When Te substituting for I (site 2 of 2) in a sheet of Bi2SSeI2 (1 in 12) is calculated with PBEsol (remark: doubtful), the electron affinity is 5.92 eV.
When VPt₂SSe₅ (Cm, #8) is calculated with MVS, the largest spin moment on one atom is 1.293 μB.
When Sb substituting for Co in Co2HfSi2 (I4/mmm) (1 in 10) is calculated with rev-vdW-DF2 (remark: doubtful: it includes the strain energy of another functional's geometry), the substitution energy is 4.54 eV.
We ran PBEsol on BaTiPt (P4/nmm) (remark: without LO-TO splitting) and found that its highest zone-center phonon is 264 cm-1.